Computed values

Tb3As2S [Immm]; r²SCAN (remark: 4f moments left out); net magnetic moment μ: 0.00 Bohr magnetons per atom
TlMg2SbTe4 [R-3m]; r2SCAN+rVV10 (remark: without LO-TO splitting); top zone-centre optical mode: 221 cm^-1